Simulation summary

With r2SCAN, we obtain for Sr2MgCu6Zn (No. 12) a product of resistivity and electron mean free path along the least favourable axis of 22.1 ×10⁻¹⁶ Ω m².
With r2SCAN, we obtain for BaNi10P6 (No. 64) a product of resistivity and electron mean free path along the least favourable axis of 34.9 ×10⁻¹⁶ Ω m².
Calculations on BiSc6O12 (No. 148) with r2SCAN yield a Drude plasma frequency of 0.91 eV, a √⟨v_F²⟩ of 1.00 ×10⁵ m/s, a ρλ of 66.2 ×10⁻¹⁶ Ω m², an ωp,min of 0.77 eV, a ħω_p (max) of 0.97 eV and a product of resistivity and electron mean free path along the most favourable axis of 58.2 ×10⁻¹⁶ Ω m².
With r2SCAN, we obtain for Li3SmBi2 (No. 164) a Sm 5d orbital occupancy per atom of 2.0, a Bi 6s orbital occupancy per atom of 1.7, a Bi 6s-band center vs. EF (occupied states) of -11.06 eV, a Bi 6p orbital occupancy per atom of 4.3 and a Bi 6p-band center vs. EF (occupied states) of -2.54 eV.